{"compound": "(10-14)-oriented Ta5W2 surface", "space_group": "R-3m, #166", "method": "DFT (r2SCAN)", "γ_surf [J m⁻²]": 3.14}
{"compound": "(150)-oriented Ti5Os surface", "space_group": "Cmmm, #65", "method": "DFT (r2SCAN)", "γ_surf [J m⁻²]": 2.25}
{"compound": "K4MgBr6", "space_group": "R-3c", "system": "(05-54) surface", "method": "r²SCAN+rVV10", "γ_surf [J m⁻²]": 0.30}
{"compound": "(100)-oriented ordered Hf0.25Ti0.75N surface", "space_group": "Pm-3m, #221", "method": "DFT (r2SCAN)", "γ_surf [J m⁻²]": 1.51}
{"compound": "(010)-oriented NbGaGe surface", "space_group": "Cmcm, #63", "method": "DFT (r2SCAN)", "γ_surf [J m⁻²]": 1.16}
{"compound": "(301)-oriented CuAu8 surface", "space_group": "I4/mmm, #139", "method": "DFT (r2SCAN)", "γ_surf [J m⁻²]": 0.91}
{"compound": "(101)-oriented Cu2Ga2Te3Se surface", "space_group": "C2, #5", "method": "r²SCAN+rVV10", "γ_surf [J m⁻²]": 0.53}
{"compound": "(201)-oriented Na2TaNiSe4 surface", "space_group": "C2/c, #15", "method": "r²SCAN+rVV10", "remark": "perhaps lowered by a distortion", "γ_surf [J m⁻²]": 0.23}
{"compound": "Ga15BN16", "space_group": "Im-3m", "system": "(211) surface", "method": "DFT (r2SCAN)", "remark": "perhaps lowered by a distortion", "γ_surf [J m⁻²]": 0.91}
{"compound": "(001)-oriented BaCuAs2 surface", "space_group": "Cmcm, #63", "method": "r²SCAN+rVV10", "γ_surf [J m⁻²]": 0.72}
{"compound": "(001)-oriented Ba3Al2Si2 surface", "space_group": "Immm, #71", "method": "DFT (r2SCAN)", "γ_surf [J m⁻²]": 0.32}
{"compound": "(20-1)-oriented Ag8Cd3HfGe4Te12Se4 surface", "space_group": "Cm, #8", "method": "r²SCAN+rVV10", "γ_surf [J m⁻²]": 0.30}
{"compound": "(0001)-oriented Hf5Sn3B surface", "space_group": "P63/mcm, #193", "method": "DFT (r2SCAN)", "γ_surf [J m⁻²]": 1.77}
{"compound": "(110)-oriented LaPd3Pt2 surface", "space_group": "Cmmm, #65", "method": "DFT (r2SCAN)", "γ_surf [J m⁻²]": 1.59}
{"compound": "(311)-oriented LiTi2S4 surface", "space_group": "C2/m, #12", "method": "DFT (r2SCAN)", "γ_surf [J m⁻²]": 0.41}
{"compound": "(111)-oriented Co10AlB3 surface", "space_group": "Fm-3m, #225", "method": "DFT (r2SCAN)", "γ_surf [J m⁻²]": 2.36}
{"compound": "(221)-oriented CrIr3 surface", "space_group": "Pm-3m, #221", "method": "DFT (r2SCAN)", "γ_surf [J m⁻²]": 2.93}
{"compound": "(111)-oriented Co16PtSi15 surface", "space_group": "Fm-3m, #225", "method": "DFT (r2SCAN)", "γ_surf [J m⁻²]": 1.48}
{"compound": "(211)-oriented ScMnPt6 surface", "space_group": "Fm-3m, #225", "method": "DFT (r2SCAN)", "γ_surf [J m⁻²]": 2.03}
{"compound": "(102)-oriented Sc2OsAl surface", "space_group": "P4/mmm, #123", "method": "r²SCAN+rVV10", "γ_surf [J m⁻²]": 2.01}
{"compound": "(11-20)-oriented PdAg6 surface", "space_group": "R-3m, #166", "method": "DFT (r2SCAN)", "γ_surf [J m⁻²]": 1.00}
{"compound": "Mo2Ni3Si", "space_group": "P63/mmc", "system": "(10-13) surface", "method": "DFT (r2SCAN)", "γ_surf [J m⁻²]": 2.89}
{"compound": "(100)-oriented Fe11Os5 surface", "space_group": "P4/mmm, #123", "method": "DFT (r2SCAN)", "γ_surf [J m⁻²]": 3.00}
{"compound": "(10-12)-oriented Zr2TaB6 surface", "space_group": "P6/mmm, #191", "method": "DFT (r2SCAN)", "γ_surf [J m⁻²]": 2.95}